DFT results

We ran HSE12s on triclinic NbSe₂Cl₂ in P-1, #2 and found that its calculated bandgap energy is 1.94 eV.
When a two-dimensional crystal of monoclinic W₄TaS₈Se₂ in Cm, #8 (2-layer stack) is calculated with HSE06+D3(BJ), the calculated bandgap energy is 0.00 eV.
We ran MS-B86bl on the (0001) face of rhombohedral Al₄Cu₂Fe in R-3m, #166 (d_slab = 13.2 Å) and found that its calculated bandgap energy is 0.00 eV.
We ran r2SCAN on monoclinic NiCu₃RuCoW₂ in C2/m, #12 and found that its calculated bandgap energy is 0.00 eV.